Simulation summary

TASK gives V_O defect in the interface region of a-ZrO2 on a-Al2O3 (at a depth of 0.1 Å in amorphous Al2O3 from interface 1) (remark: one site in one model; a metastable level in HSE06; a nearby site is lower; a lower state of another sort isn't counted; the same calculation in HSE06 missed its lab check) a 0/-1 trap level above the valence band edge of amorphous ZrO2 of 4.07 eV.